Simulation summary

| crystal | system | functional | remark | result |
|---|---|---|---|---|
| β1-PdZn | - | RPBE + Boltzmann transport with electron-phonon scattering | the same calculation in r2SCAN missed its lab check | a-axis phonon-limited resistivity at 295 K 5.50 μΩ·cm; electron-phonon resistivity at 295 K along [001] 2.79 μΩ·cm; electron-phonon resistivity ρ$_{e}$-ph at 295 K (inverse of the orientationally averaged conductivity) 4.16 μΩ·cm; EMFP at 295 K (ρλ product / phonon-limited resistivity) 27.7 nm |
| gaseous InCl2(NSi2H6) | name: dichloro(disilylamido)indium | ωB97M-V//ωB97X-D3(BJ) | not checked against measurements; the ion is at best metastable | adiabatic IP 9.15 eV |
| the aqueous cleavage of the Si-O bond of SiF3-OSi(OH)F2 (a cluster model of SiO2) by acid hydrolysis with H3O⁺ | 3 further explicit waters, etchant at 1 mol/L, associative path | PBE0-D3(BJ)/SMD//B3LYP-D4 | this method missed its lab check; the change with temperature is unreliable; probably too high, as the hydronium must stay beside the bond | common logarithm of the transition-state theory (TST) rate per bond per second in 1 molar etchant at 80 °C 0.7; common logarithm of the transition-state theory (TST) rate per bond per second in 1 molar etchant at 160 °C 1.0 |
| amorphous In-Ga-Zn-O (In:Ga:Zn = 1:2:1) | O atom (bonded to 1 In, 1 Ga and 2 Zn; 2.81 Å from the defect) at an O vacancy holding one H (charge +1; as H on metal; the missing O was bonded to 1 In, 1 Ga and 1 Zn; nearest metals Ga at 1.7 Å, Zn at 1.9 Å, In at 2.9 Å, Zn at 3.5 Å and Ga at 3.5 Å) | DFT (r2SCAN) | not checked against measurements; a learned potential made the glass; includes a lasting rearrangement of the glass; without the cell's charged background, about 0.2 eV higher per unit of positive charge; with the core hole its sign may differ | O 1s binding energy shift without final-state effects, relative to the O average in the defect-free film -0.10 eV; O 1s binding energy shift without final-state effects, relative to the same atom in the absence of the defect 0.10 eV |
| bare Cu(111) | surface Cu atom (bonded to 9 Cu, and to N of the adsorbate; 0.3 Å above the adsorbate-free surface's top heavy atom; one of 3 alike) beside intact adsorbed HfCp(NMe2)3, coverage 0.67 per nm² | PBEsol ΔSCF on r2SCAN+rVV10 geometries | its lab check passed, but had no case like this | BE(Cu 2p3/2) relative to the Fermi edge with single-line experimental calibration 932.57 eV; copper 2p3/2 core-electron binding energy shift (ΔCEBE) from the same level in the substrate -0.24 eV |
| Si(OH)$_{3}$-NH$_{2}$ + H$_{3}$O⁺ acid hydrolysis reaction in water (Si–N cleavage, silicon nitride cluster model) | 1 further explicit water, etchant at 1 mol/L, associative path | PBE0-D3(BJ)/SMD//B3LYP-D4 | this method missed its lab check; with so few waters the separated reactants lie too high, so the etchant seems too reactive | ΔG(separated reactants → reactant complex) at 25 °C -31.9 kJ mol⁻¹; Gibbs free energy change at 25 °C from the separated reactants to transition state 1 (Si-O bond-forming step) -18.1 kJ mol⁻¹; free energy of the adduct intermediate relative to the isolated reactants at 25 °C -27.5 kJ mol⁻¹; ΔG‡ of the second TS (Si–N scission with H transfer, 25 °C) measured from the separated reactants 9.3 kJ mol⁻¹; ΔG(separated reactants → product complex) at 25 °C -91.6 kJ mol⁻¹ |
| low-density a-InGaZnO$_{4}$ (ρ = 4.75 g/cm³) | O atom (bonded to 3 In at 2.06 to 2.12 Å), pristine structure from quench run 1 | LAK on r2SCAN geometries | such values missed their lab check; a learned potential made the glass | ¹⁷O C_Q 3.57 MHz |
| pristine α-Al$_{2}$O$_{3}$(0001) | reaction AlCl3* + CO(g) → AlCl3(CO)* at a top Al atom (originally bonded to 3 O), 1.37 nm² slab cell | ωB97M-V//r2SCAN+rVV10 | not checked against measurements; a state may be metastable | reaction energy ΔE for taking up the ligand 2.37 eV |